Calculated properties

trigonal Al₂InP₂As (112̄0) surface (P3m1), 8.0 Å thick film | DFT (PBEsol) | mean nearest-neighbour (NN) spacing 2.391 Å | film thickness (nucleus to nucleus) 6.751 Å | minimum atomic pair distance r_min 2.340 Å
rhombohedral ordered Hf₀.₅Zr₀.₅C (R3̄m), neutral Zr-on-Hf antisite defect (ZrHf), 28-atom supercell | DFT (PBEsol) | electronic density of states near the Fermi level (within about 0.4 eV) 0.155 states/eV per atom
monoclinic TaAlO₄ (1 0 0) surface (C2/m), 11.6 Å thick film | DFT (PBE) | ionization potential 7.6 eV
α-GeTe (112̄0) surface, 8.4 Å thick film | HSE06@PBE | conduction band minimum below the vacuum level 3.9 eV [lab value: GeTe (R3m): electron affinity 4.2 eV (2e+20 carriers per cm³, from Al-Al2O3-GeTe junction, tunnelling)]
orthorhombic WRhO₂S₂ (0 1 0) surface (Cmmm), 16.0 Å thick film | DFT (PBE) | electronic density of states near the Fermi level (within about 0.2 eV) 0.675 states/eV per atom
rhombohedral Ag (101̄1) surface (R3̄m), 4.9 Å thick film | DFT (PBEsol) | surface energy per unit area 1.0 J/m2 [lab value: Ag (Fm-3m): mean surface energy 1.14 J/m²]
orthorhombic GaInScN₃ (Imm2), neutral vacant Ga site (VGa), biaxial ε_∥ = -2.4% on (001) ≡ {001}_tet, 30 atoms/cell, μ_i from the pure elements | TPSS (remark: doubtful: it includes the strain energy of another functional's geometry) | defect formation enthalpy ΔH_f 7.2 eV
Li2CdCl4 (Fd-3m) | DFT (PBE) | formation energy -1.5 eV atom⁻¹